At the r2SCAN meta-GGA level, the (001) facet of zincospiroffite (Zn2Te3O8) (top layer O, then Te, from the bulk band edges) shows an electron affinity of 2.24 eV.
According to r2SCAN meta-GGA, the (100) facet of monoclinic Cd2Si2AsP3 in C2, monoclinic (top layer a half-occupied layer of AsP, then CdSi, from the bulk band edges) has an electron affinity of 4.14 eV.
According to HSE06 hybrid DFT, the (3-10) facet of triclinic Sr6YMn(BO3)6 in P-1, triclinic (top layer 2 O, then O, from the bulk band edges) has an electron affinity of 2.92 eV.
At the HSE06 hybrid DFT level, the (110) facet of orthorhombic Al4CO4 in Cmc21, orthorhombic (top layer Al, then Al and CO2, from the bulk band edges) shows an electron affinity of 0.90 eV.
At the r2SCAN meta-GGA level, the (21-30) facet of trigonal Rb2PtC2 in P-3m1, trigonal (top layer Rb, then PtC2, from the bulk band edges) shows an electron affinity of 1.41 eV.
According to r2SCAN meta-GGA, the (001) facet of orthorhombic La3BiO7 in Cmcm, orthorhombic (top layer 2 O, then LaBi, from the bulk band edges) has an electron affinity of 4.04 eV.
According to r2SCAN+rVV10, the (110) surface of chalcopyrite AgGaSe2 in I-42d (ending in Se over AgGa, from the bulk band edges) has an electron affinity of 4.81 eV.
At the HSE06 hybrid DFT level, the (110) facet of tetragonal Pb9O4Br10 in P4/n, tetragonal (top layer a half-occupied layer of PbBr, then Br, from the bulk band edges) shows an electron affinity of 3.44 eV.